We ran HSE06 on Zn and Hf co-doped wurtzite Al0.75Sc0.25N (8.33% and 8.33% of cation sites, respectively) (no applied stress, one SQS realization with cell contents Al28Sc12Hf4Zn4N48, uniformly poled (one domain)) (remark: not checked against measurements) and found that its stiffness coefficient C11 is 300 GPa, its stiffness coefficient C12 is 145 GPa, its stiffness coefficient C13 is 132 GPa, its stiffness coefficient C33 is 204 GPa and its stiffness coefficient C44 is 97 GPa. We ran r²SCAN on wurtzite AlN with Y on 33.3% of the cation sites ((0001) film at -3% biaxial strain, one quasi-random Al32Y16N48 cell, single domain) (remark: not checked against measurements) and found that its stiffness coefficient C11 is 261 GPa, its stiffness coefficient C12 is 137 GPa, its stiffness coefficient C13 is 130 GPa, its stiffness coefficient C33 is 279 GPa and its stiffness coefficient C44 is 51 GPa. We ran r²SCAN on wurtzite Ga0.75Sc0.25N with Al on 25% of the cation sites (stress-free, one quasi-random Ga24Sc12Al12N48 cell, single domain) (remark: not checked against measurements) and found that its stiffness coefficient C11 is 310 GPa, its stiffness coefficient C12 is 141 GPa, its stiffness coefficient C13 is 119 GPa, its stiffness coefficient C33 is 265 GPa and its stiffness coefficient C44 is 88 GPa. We ran LDA on polar orthorhombic (space group No. 29) HfO2 with Sn on 6.25% of cation sites and uncompensated V_O on 1.56% of the O sublattice (zero stress, single Hf30Sn2O63 SQS, single domain, axis 1 ∥ long axis, axis 3 ∥ P (fluorite reference)) (remark: not checked against measurements) and found that its stiffness coefficient C11 is 396 GPa, its stiffness coefficient C22 is 388 GPa, its stiffness coefficient C33 is 383 GPa, its stiffness coefficient C23 is 129 GPa, its stiffness coefficient C13 is 119 GPa and its stiffness coefficient C12 is 153 GPa. When wurtzite AlN with charge-compensating vacancies on 4.17% of cation sites and 4.17% of N sites (Al46N46 supercell, zero stress, monodomain) is calculated with r²SCAN, the stiffness coefficient C11 is 349 GPa, the stiffness coefficient C12 is 128 GPa, the stiffness coefficient C13 is 96 GPa, the stiffness coefficient C33 is 307 GPa and the stiffness coefficient C44 is 105 GPa. When w-GaN with 12.5% Zr and 4.17% compensating vacancies on the cation sublattice (no applied stress, one SQS realization with cell contents Ga40Zr6N48, uniformly poled (one domain)) is calculated with HSE06 (remark: not checked against measurements), the stiffness coefficient C11 is 306 GPa, the stiffness coefficient C12 is 130 GPa, the stiffness coefficient C13 is 100 GPa, the stiffness coefficient C33 is 284 GPa and the stiffness coefficient C44 is 85 GPa. We ran LDA on wurtzite Al0.75Sc0.25N alloyed with In at 4.17% of the cation sites (no applied stress, one SQS realization with cell contents Al34Sc12In2N48, uniformly poled (one domain)) (remark: not checked against measurements) and found that its stiffness coefficient C11 is 319 GPa, its stiffness coefficient C12 is 151 GPa, its stiffness coefficient C13 is 134 GPa, its stiffness coefficient C33 is 238 GPa and its stiffness coefficient C44 is 98 GPa. When ZrO2:Ge (Pca2₁, Ge on 6.25% of cation sites) (single-domain (111) epitaxial film at -1% in-plane biaxial strain, single Zr30Ge2O64 SQS, 1 ∥ long axis, 3 ∥ polarization defined relative to the fluorite phase) is calculated with r²SCAN (remark: not checked against measurements), the stiffness coefficient C11 is 310 GPa, the stiffness coefficient C22 is 376 GPa, the stiffness coefficient C33 is 383 GPa, the stiffness coefficient C23 is 134 GPa, the stiffness coefficient C13 is 99 GPa and the stiffness coefficient C12 is 125 GPa. When polar orthorhombic (Pca21) HfO2 with Al on 6.25% of the cation sites and compensating vacancies on 1.56% of the O sites ((001) film at -2% biaxial strain, one quasi-random Hf30Al2O63 cell, single domain, axis 1 the long one and 3 along the polarization as counted from fluorite) is calculated with PBEsol (remark: not checked against measurements), the stiffness coefficient C11 is 406 GPa, the stiffness coefficient C22 is 402 GPa, the stiffness coefficient C33 is 426 GPa, the stiffness coefficient C23 is 153 GPa, the stiffness coefficient C13 is 127 GPa and the stiffness coefficient C12 is 189 GPa. We ran r²SCAN on wurtzite ZnO alloyed with Be at 25% of the cation sites ((0001) film, 0% epitaxial strain, one Zn36Be12O48 SQS supercell, single-domain state) (remark: not checked against measurements) and found that its stiffness coefficient C11 is 243 GPa, its stiffness coefficient C12 is 129 GPa, its stiffness coefficient C13 is 112 GPa, its stiffness coefficient C33 is 248 GPa and its stiffness coefficient C44 is 52 GPa. When Ca and Zr co-doped wurtzite AlN (8.33% and 8.33% of cation sites, respectively) ((0001) film, -2% epitaxial strain, one Al40Ca4Zr4N48 SQS supercell, single-domain state) is calculated with LDA (remark: not checked against measurements), the stiffness coefficient C11 is 341 GPa, the stiffness coefficient C12 is 161 GPa, the stiffness coefficient C13 is 128 GPa, the stiffness coefficient C33 is 324 GPa and the stiffness coefficient C44 is 83 GPa. When polar orthorhombic (Pca21) ZrO2 with B on 6.25% of the cation sites and compensating vacancies on 1.56% of the O sites (zero stress, single Zr30B2O63 SQS, single domain, axis 1 ∥ long axis, axis 3 ∥ P (fluorite reference)) is calculated with HSE06 (remark: not checked against measurements), the stiffness coefficient C11 is 323 GPa, the stiffness coefficient C22 is 357 GPa, the stiffness coefficient C33 is 353 GPa, the stiffness coefficient C23 is 125 GPa, the stiffness coefficient C13 is 104 GPa and the stiffness coefficient C12 is 127 GPa. When HfO2:Ti (Pca2₁, Ti on 6.25% of cation sites) (single-domain (111) epitaxial film at +3% in-plane biaxial strain, single Hf30Ti2O64 SQS, 1 ∥ long axis, 3 ∥ polarization defined relative to the fluorite phase) is calculated with r2SCAN+rVV10 (remark: not checked against measurements; linear only in small strains), the stiffness coefficient C11 is 78 GPa, the stiffness coefficient C22 is 317 GPa, the stiffness coefficient C33 is 338 GPa, the stiffness coefficient C23 is 65 GPa, the stiffness coefficient C13 is -27 GPa and the stiffness coefficient C12 is -14 GPa. We ran r2SCAN+rVV10 on polar orthorhombic (Pca21) HfO2 with Ba on 3.12% of the cation sites and compensating vacancies on 1.56% of the O sites (single-domain (001) epitaxial film at -2% in-plane biaxial strain, single Hf31BaO63 SQS, 1 ∥ long axis, 3 ∥ polarization defined relative to the fluorite phase) (remark: not checked against measurements) and found that its stiffness coefficient C11 is 455 GPa, its stiffness coefficient C22 is 385 GPa, its stiffness coefficient C33 is 408 GPa, its stiffness coefficient C23 is 142 GPa, its stiffness coefficient C13 is 138 GPa and its stiffness coefficient C12 is 191 GPa. We ran LDA on polar orthorhombic (Pca21) HfO2 with Y on 6.25% of the cation sites and compensating vacancies on 1.56% of the O sites ((001) film at -3% biaxial strain, one quasi-random Hf30Y2O63 cell, single domain, axis 1 the long one and 3 along the polarization as counted from fluorite) (remark: not checked against measurements) and found that its stiffness coefficient C11 is 480 GPa, its stiffness coefficient C22 is 403 GPa, its stiffness coefficient C33 is 445 GPa, its stiffness coefficient C23 is 166 GPa, its stiffness coefficient C13 is 168 GPa and its stiffness coefficient C12 is 232 GPa. We ran r²SCAN on polar orthorhombic (Pca21) Hf0.5Zr0.5O2 with W on 6.25% of the cation sites and compensating vacancies on 3.12% of the cation sites (stress-free, one quasi-random Zr15Hf14W2O64 cell, single domain, axis 1 the long one and 3 along the polarization as counted from fluorite) (remark: not checked against measurements) and found that its stiffness coefficient C11 is 268 GPa, its stiffness coefficient C22 is 345 GPa, its stiffness coefficient C33 is 339 GPa, its stiffness coefficient C23 is 106 GPa, its stiffness coefficient C13 is 68 GPa and its stiffness coefficient C12 is 97 GPa. We ran LDA on polar orthorhombic (Pca21) Hf0.5Zr0.5O2 with Sr on 3.12% of the cation sites and compensating vacancies on 1.56% of the O sites ((111) film at 0% biaxial strain, one quasi-random Zr16Hf15SrO63 cell, single domain, axis 1 the long one and 3 along the polarization as counted from fluorite) (remark: not checked against measurements) and found that its stiffness coefficient C11 is 395 GPa, its stiffness coefficient C22 is 381 GPa, its stiffness coefficient C33 is 372 GPa, its stiffness coefficient C23 is 129 GPa, its stiffness coefficient C13 is 130 GPa and its stiffness coefficient C12 is 161 GPa. We ran r2SCAN+rVV10 on the noncentrosymmetric orthorhombic Pca2₁ polymorph of ZrO2 ((101) film with εxx = εyy = 0% in the film plane, monodomain, index 1 for the long axis, index 3 for the polarization direction relative to fluorite) (remark: not checked against measurements) and found that its stiffness coefficient C11 is 379 GPa, its stiffness coefficient C22 is 389 GPa, its stiffness coefficient C33 is 375 GPa, its stiffness coefficient C23 is 126 GPa, its stiffness coefficient C13 is 111 GPa and its stiffness coefficient C12 is 148 GPa. When Li and Zr co-doped wurtzite GaN (12.5% and 25% of cation sites, respectively) (no applied stress, one SQS realization with cell contents Ga30Zr12Li6N48, uniformly poled (one domain)) is calculated with r²SCAN (remark: not checked against measurements), the stiffness coefficient C11 is 248 GPa, the stiffness coefficient C12 is 117 GPa, the stiffness coefficient C13 is 103 GPa, the stiffness coefficient C33 is 166 GPa and the stiffness coefficient C44 is 73 GPa. When polar orthorhombic (Pca21) HfO2 with Sc on 18.8% of the cation sites and compensating vacancies on 4.69% of the O sites (zero stress, single Hf26Sc6O61 SQS, single domain, axis 1 ∥ long axis, axis 3 ∥ P (fluorite reference)) is calculated with PBEsol (remark: not checked against measurements; the polar phase is strongly distorted; a more distorted form of the stress-free polar phase is lower), the stiffness coefficient C11 is 316 GPa, the stiffness coefficient C22 is 378 GPa, the stiffness coefficient C33 is 390 GPa, the stiffness coefficient C23 is 123 GPa, the stiffness coefficient C13 is 91 GPa and the stiffness coefficient C12 is 122 GPa. We ran HSE06 on wurtzite AlN co-doped with Zn on 8.33% of cation sites and O on 8.33% of anion sites (no applied stress, one SQS realization with cell contents Al44Zn4N44O4, uniformly poled (one domain)) (remark: not checked against measurements) and found that its stiffness coefficient C11 is 380 GPa, its stiffness coefficient C12 is 135 GPa, its stiffness coefficient C13 is 108 GPa, its stiffness coefficient C33 is 366 GPa and its stiffness coefficient C44 is 113 GPa. We ran r2SCAN+rVV10 on wurtzite Al0.83Sc0.17N alloyed with La at 8.33% of the cation sites (no applied stress, one SQS realization with cell contents Al36Sc8La4N48, uniformly poled (one domain)) (remark: not checked against measurements) and found that its stiffness coefficient C11 is 286 GPa, its stiffness coefficient C12 is 143 GPa, its stiffness coefficient C13 is 116 GPa, its stiffness coefficient C33 is 257 GPa and its stiffness coefficient C44 is 85 GPa. When polar orthorhombic (Pca2_1) Hf0.5Zr0.5O2, Al on 6.25% of cation sites, Ge on 3.12% of cation sites, compensating O vacancies on 1.56% of O sites (zero stress, single Zr15Hf14Al2GeO63 SQS, single domain, axis 1 ∥ long axis, axis 3 ∥ P (fluorite reference)) is calculated with r2SCAN+rVV10 (remark: not checked against measurements), the stiffness coefficient C11 is 302 GPa, the stiffness coefficient C22 is 391 GPa, the stiffness coefficient C33 is 397 GPa, the stiffness coefficient C23 is 135 GPa, the stiffness coefficient C13 is 91 GPa and the stiffness coefficient C12 is 124 GPa. We ran PBEsol on wurtzite AlN alloyed with B at 8.33% of the cation sites ((0001) film, +1% epitaxial strain, one Al44B4N48 SQS supercell, single-domain state) (remark: not checked against measurements) and found that its stiffness coefficient C11 is 375 GPa, its stiffness coefficient C12 is 126 GPa, its stiffness coefficient C13 is 111 GPa, its stiffness coefficient C33 is 339 GPa and its stiffness coefficient C44 is 120 GPa. We ran HSE06 on wurtzite AlN with 25% B on the cation sublattice, the B atoms occupying only every other basal plane (Al36B12N48 supercell, zero stress, monodomain) (remark: not checked against measurements) and found that its stiffness coefficient C11 is 401 GPa, its stiffness coefficient C12 is 137 GPa, its stiffness coefficient C13 is 124 GPa, its stiffness coefficient C33 is 429 GPa and its stiffness coefficient C44 is 132 GPa. When the noncentrosymmetric orthorhombic Pca2₁ polymorph of HfO2 ((011) film with εxx = εyy = -1% in the film plane, monodomain, index 1 for the long axis, index 3 for the polarization direction relative to fluorite) is calculated with r²SCAN (remark: not checked against measurements), the stiffness coefficient C11 is 431 GPa, the stiffness coefficient C22 is 435 GPa, the stiffness coefficient C33 is 421 GPa, the stiffness coefficient C23 is 143 GPa, the stiffness coefficient C13 is 130 GPa and the stiffness coefficient C12 is 169 GPa. We ran r2SCAN+rVV10 on wurtzite Al0.75Sc0.25N with Zn on 6.25% of the cation sites and compensating vacancies on 2.08% of the N sites (stress-free, one quasi-random Al33Sc12Zn3N47 cell, single domain) (remark: not checked against measurements) and found that its stiffness coefficient C11 is 304 GPa, its stiffness coefficient C12 is 140 GPa, its stiffness coefficient C13 is 121 GPa, its stiffness coefficient C33 is 239 GPa and its stiffness coefficient C44 is 92 GPa. We ran r²SCAN on polar orthorhombic (Pca2_1) ZrO2, Al on 6.25% of cation sites, Ga on 6.25% of cation sites, compensating O vacancies on 3.12% of O sites (zero stress, single Zr28Al2Ga2O62 SQS, single domain, axis 1 ∥ long axis, axis 3 ∥ P (fluorite reference)) (remark: not checked against measurements; the polar phase is strongly distorted) and found that its stiffness coefficient C11 is 278 GPa, its stiffness coefficient C22 is 360 GPa, its stiffness coefficient C33 is 359 GPa, its stiffness coefficient C23 is 126 GPa, its stiffness coefficient C13 is 84 GPa and its stiffness coefficient C12 is 111 GPa. We ran r2SCAN+rVV10 on polar orthorhombic (Pca21) Hf0.5Zr0.5O2 with Mg on 3.12% of the cation sites and compensating vacancies on 1.56% of the O sites ((001) film at +2% biaxial strain, one quasi-random Zr16Hf15MgO63 cell, single domain, axis 1 the long one and 3 along the polarization as counted from fluorite) (remark: not checked against measurements) and found that its stiffness coefficient C11 is 256 GPa, its stiffness coefficient C22 is 362 GPa, its stiffness coefficient C33 is 355 GPa, its stiffness coefficient C23 is 108 GPa, its stiffness coefficient C13 is 72 GPa and its stiffness coefficient C12 is 76 GPa. When polar orthorhombic (Pca21) Hf0.5Zr0.5O2 with Sb on 18.8% of the cation sites and compensating vacancies on 4.69% of the O sites (stress-free, one quasi-random Hf13Zr13Sb6O61 cell, single domain, axis 1 the long one and 3 along the polarization as counted from fluorite) is calculated with PBEsol (remark: not checked against measurements), the stiffness coefficient C11 is 274 GPa, the stiffness coefficient C22 is 290 GPa, the stiffness coefficient C33 is 298 GPa, the stiffness coefficient C23 is 107 GPa, the stiffness coefficient C13 is 85 GPa and the stiffness coefficient C12 is 106 GPa. When Zn and Hf co-doped wurtzite Al0.67Sc0.33N (4.17% and 4.17% of cation sites, respectively) (no applied stress, one SQS realization with cell contents Al28Sc16Hf2Zn2N48, uniformly poled (one domain)) is calculated with r2SCAN+rVV10 (remark: not checked against measurements), the stiffness coefficient C11 is 298 GPa, the stiffness coefficient C12 is 151 GPa, the stiffness coefficient C13 is 136 GPa, the stiffness coefficient C33 is 191 GPa and the stiffness coefficient C44 is 97 GPa. When wurtzite Al0.75Sc0.25N with Gd on 2.08% of the cation sites (stress-free, one quasi-random Al35Sc12GdN48 cell, single domain) is calculated with PBEsol (remark: not checked against measurements), the stiffness coefficient C11 is 303 GPa, the stiffness coefficient C12 is 143 GPa, the stiffness coefficient C13 is 127 GPa, the stiffness coefficient C33 is 223 GPa and the stiffness coefficient C44 is 94 GPa.